NiAs-type IrSn, (11-20)-oriented surface | r2SCAN | E_surf: 1.59 J m⁻²
tetragonal Cu7Ag in #123, (104)-oriented surface | r2SCAN | E_surf: 1.40 J m⁻²
hexagonal ThRu3Si2 in #191, (21-31)-oriented surface | PBEsol | E_surf: 2.13 J m⁻²
monoclinic YSb3S6 in #11, (201)-oriented surface | r2SCAN+rVV10 (remark: perhaps lowered by a distortion) | E_surf: 0.33 J m⁻²
cubic Na3SbTe3 in #198, (211)-oriented surface | r2SCAN+rVV10 (remark: may be polar) | E_surf: 0.37 J m⁻²
tetragonal CoIr3 in #139, (213)-oriented surface | r2SCAN | E_surf: 2.73 J m⁻²
monoclinic MgSbF5 in #15, (11-1)-oriented surface | r2SCAN+rVV10 | E_surf: 0.50 J m⁻²
Heusler Fe2MnSi, (111)-oriented surface | r2SCAN | E_surf: 2.40 J m⁻²
orthorhombic WIr2 in #63, (311)-oriented surface | r2SCAN | E_surf: 3.18 J m⁻²
rhombohedral PbHfO3 in #148, (0001)-oriented surface | r2SCAN+rVV10 | E_surf: 0.17 J m⁻²
Sc5ZrN4 in C2/m, (100) surface | r2SCAN+rVV10 | E_surf: 1.41 J m⁻²
orthorhombic Ca4Ag3Zn in #25, (111)-oriented surface | r2SCAN | E_surf: 0.65 J m⁻²
zinc-blende GaAs in #216, (311)-oriented surface | r2SCAN | E_surf: 0.90 J m⁻²; vs experiment: GaAs (F-43m): surface energy = 0.73 J/m² (single crystal, (110) face, indentation bend fracture)
tetragonal Sc8Te in #139, (301)-oriented surface | r2SCAN | E_surf: 0.89 J m⁻²
monoclinic Cu2ZnGeSeS3 in #8, (001)-oriented surface | r2SCAN (remark: may be polar) | E_surf: 1.07 J m⁻²
Cs2Te3 in Cmc21, (001) surface | r2SCAN | E_surf: 0.14 J m⁻²
rhombohedral Bi2GeTe4 in #166, (0001)-oriented surface | r2SCAN+rVV10 | E_surf: 0.15 J m⁻²
hexagonal Ac3Pt5 in #189, (11-21)-oriented surface | r2SCAN | E_surf: 0.96 J m⁻²
orthorhombic Ba2Ag5Zn5 in #38, (001)-oriented surface | r2SCAN+rVV10 | E_surf: 0.99 J m⁻²
hexagonal RbNi2Al9 in #191, (11-20)-oriented surface, ISPIN = 1 | r2SCAN | E_surf: 1.17 J m⁻²
rhombohedral BiFeO3, (11-20)-oriented surface | r2SCAN+rVV10 | E_surf: 1.32 J m⁻²
monoclinic Cs2Th3Te6 in #12, (001)-oriented surface | r2SCAN+rVV10 | E_surf: 0.28 J m⁻²
Tb6PdSe5 in C2/m, (131) surface | r2SCAN | E_surf: 0.70 J m⁻²
monoclinic BiIn2GaS6 in #11, (100)-oriented surface | r2SCAN+rVV10 | E_surf: 0.51 J m⁻²